Simulation summary

| Formula | Symmetry | System | Functional | Result |
|---|---|---|---|---|
| 2H delafossite YCuO₂ | - | -1% biaxial strain in the (0001) plane | MACE-MPA-0 (machine-learned potential) | strain energy 1.807 meV atom⁻¹; mean in-plane stress σ∥ (positive = tensile) -1.824 GPa |
| BaPbF₆ | R3̄, No. 148 | +2.25% shear strain between [1-100] and [0001] | PET-MAD-S 1.6 (machine-learned potential) | strain energy 0.337 meV atom⁻¹; τ 0.320 GPa |
| NaLuS₂ | R3̄m, No. 166 | -3% biaxial strain in the (0001) plane | PET-MAD-S 1.6 (machine-learned potential) | strain energy 16.51 meV atom⁻¹; mean in-plane stress σ∥ (positive = tensile) -4.245 GPa |
| Pb3Sn2S4Se | R3m | -0.8% biaxial strain in the (0001) plane | r²SCAN | strain energy 1.243 meV atom⁻¹; mean in-plane stress σ∥ (positive = tensile) -0.801 GPa |
| ordered V₅In₀.₅Ga₀.₅ | C2/m, No. 12 | +1% biaxial strain in the (100) plane | PET-OMAD-S (machine-learned potential) | strain energy 1.946 meV atom⁻¹; mean in-plane stress σ∥ (positive = tensile) 2.320 GPa |
| VCoSi | F-43m | +2.4% biaxial strain in the (001) plane | PBEsol | strain energy 16.48 meV atom⁻¹; mean in-plane stress σ∥ (positive = tensile) 8.411 GPa |
| chalcopyrite ZnGeAs₂ | I4̄2d, No. 122 | +1.2% biaxial strain in the (001) plane | r²SCAN | strain energy 2.237 meV atom⁻¹; mean in-plane stress σ∥ (positive = tensile) 1.303 GPa |
| InS | Pnnm, No. 58 | -1.2% biaxial strain in the (100) plane | r²SCAN | strain energy 1.435 meV atom⁻¹; mean in-plane stress σ∥ (positive = tensile) -0.760 GPa |
| LiScC | F4̄3m, No. 216 | -2% uniaxial strain along [111] | PBEsol | strain energy 2.040 meV atom⁻¹; uniaxial stress (+ tensile, − compressive) -2.541 GPa |
| Ba3Ti2O7 | Fmm2 | -2.25% uniaxial strain along [010], other dimensions held | PBEsol | strain energy 5.115 meV atom⁻¹; uniaxial stress (+ tensile, − compressive) -5.465 GPa |
| Ba₃MgO | Pm3̄m, No. 221 | -2% biaxial strain in the (001) plane | SevenNet-0 (machine-learned potential) | strain energy 4.072 meV atom⁻¹; mean in-plane stress σ∥ (positive = tensile) -0.935 GPa |
| SiO₂ | C2, No. 5 | +0.75% uniaxial strain along [100] | PBEsol | strain energy 0.178 meV atom⁻¹; uniaxial stress (+ tensile, − compressive) 0.447 GPa |